First-principles data

The reaction H2O(g) → OH* + H* (dissociative adsorption) at neighbouring atoms of two dimers in one row (bare Si and bare Si) on clean Si(001)-2×1 (2.36 nm² cell) was studied in transition-state theory on RPBE//r²SCAN+rVV10 (remark: r2SCAN+rVV10 missed its lab check on barriers; the path was followed in a higher electronic state), where its lg(k/s⁻¹), adsorbed state → TS, at 1000 °C equals 11.6.